Computed values

| Crystal | Space group | System | Method | Result |
|---|---|---|---|---|
| tetragonal Fe₉Ga₂Al | I4/mmm, No. 139 | - | DFT-PBE | volume per atom 12 A^3/atom |
| cubic KBaF₃ | Pm3̄m, No. 221 | - | DFT-PBEsol | C11 120.5 GPa; C12 4.43 GPa; C44 -0.80 GPa |
| O3-NaRhO₂ | - | (0001) biaxial strain, ε = +3% | DFT-r2SCAN | strain energy 18.96 meV atom⁻¹; mean biaxial stress (tension positive) 9.299 GPa |
| 1T-HfS2 | P-3m1 | -2% biaxial strain in the (0001) plane | PBE+D3(BJ) | strain energy 9.897 meV atom⁻¹; mean biaxial stress (tension positive) -3.691 GPa |